crystal, space group, theory, result
CaCoSi2O6 pyroxene, -, r²SCAN+U, percent change of axes for 1 percent of volume (a) 0.32; percent change of axes for 1 percent of volume (b) 0.42; percent change of axes for 1 percent of volume (c) 0.36
Pd2Ga2Al, P-3m1, r²SCAN, percent change of axes for 1 percent of volume (a) 0.38; percent change of axes for 1 percent of volume (c) 0.24
VAu4, I4/m, r²SCAN, percent change of axes for 1 percent of volume (a) 0.39; percent change of axes for 1 percent of volume (c) 0.22
YInTe3, Ama2, r²SCAN+rVV10, percent change of axes for 1 percent of volume (a) 0.09; percent change of axes for 1 percent of volume (b) 0.72; percent change of axes for 1 percent of volume (c) 0.19
ordered HgTe0.25Se0.5S0.25, I-42m, r²SCAN+rVV10, percent change of axes for 1 percent of volume (a) 0.33; percent change of axes for 1 percent of volume (c) 0.33
wurtzite GeSi, P63mc, r²SCAN, percent change of axes for 1 percent of volume (a) 0.34; percent change of axes for 1 percent of volume (c) 0.32
ordered Ga0.5Al0.5N, P3m1, r²SCAN, percent change of axes for 1 percent of volume (a) 0.33; percent change of axes for 1 percent of volume (c) 0.34
Ca3Al2N4, C2/c, r²SCAN, percent change of axes for 1 percent of volume (a) 0.29; percent change of axes for 1 percent of volume (b) 0.34; percent change of axes for 1 percent of volume (c) 0.38
ordered MgSiAs1.5P0.5, C2, r²SCAN, percent change of axes for 1 percent of volume (a) 0.44; percent change of axes for 1 percent of volume (b) 0.24; percent change of axes for 1 percent of volume (c) 0.26
YRh4B4, P42/nmc, r²SCAN, percent change of axes for 1 percent of volume (a) 0.33; percent change of axes for 1 percent of volume (c) 0.34
SrTiO3, P4mm, r²SCAN, percent change of axes for 1 percent of volume (a) 0.25; percent change of axes for 1 percent of volume (c) 0.50
Ge2As2Te5, P-3m1, r²SCAN+rVV10, percent change of axes for 1 percent of volume (a) 0.17; percent change of axes for 1 percent of volume (c) 0.66
Rb2NaVF6, R-3m, r²SCAN+U, percent change of axes for 1 percent of volume (a) 0.33; percent change of axes for 1 percent of volume (c) 0.33
Ba3P2S8, P-3m1, r²SCAN+rVV10, percent change of axes for 1 percent of volume (a) 0.37; percent change of axes for 1 percent of volume (c) 0.27
Zr5GaSn3, P63/mcm, r²SCAN, percent change of axes for 1 percent of volume (a) 0.32; percent change of axes for 1 percent of volume (c) 0.37
InGeSe, R-3m, r²SCAN+rVV10, percent change of axes for 1 percent of volume (a) 0.20; percent change of axes for 1 percent of volume (c) 0.59
FeIr2, Cmcm, r²SCAN, percent change of axes for 1 percent of volume (a) 0.31; percent change of axes for 1 percent of volume (b) 0.36; percent change of axes for 1 percent of volume (c) 0.33
CuAuGa4, P4/mmm, r²SCAN, percent change of axes for 1 percent of volume (a) 0.33; percent change of axes for 1 percent of volume (c) 0.34
G-La2Si2O7, -, r²SCAN, percent change of axes for 1 percent of volume (a) 0.46; percent change of axes for 1 percent of volume (b) 0.28; percent change of axes for 1 percent of volume (c) 0.34
SrScSi4N7, P63mc, r²SCAN, percent change of axes for 1 percent of volume (a) 0.34; percent change of axes for 1 percent of volume (c) 0.32
Gd2Ni2O5, P4/mmm, r²SCAN+U, percent change of axes for 1 percent of volume (a) 0.23; percent change of axes for 1 percent of volume (c) 0.55
Ni2Mo3O8, P6_3mc, r²SCAN+U, percent change of axes for 1 percent of volume (a) 0.26; percent change of axes for 1 percent of volume (c) 0.48
Ta2Pt3S8, Pbam, r²SCAN, percent change of axes for 1 percent of volume (a) 0.55; percent change of axes for 1 percent of volume (b) 0.34; percent change of axes for 1 percent of volume (c) 0.11
MgCd3Te4, Amm2, r²SCAN+rVV10, percent change of axes for 1 percent of volume (a) 0.33; percent change of axes for 1 percent of volume (b) 0.34; percent change of axes for 1 percent of volume (c) 0.33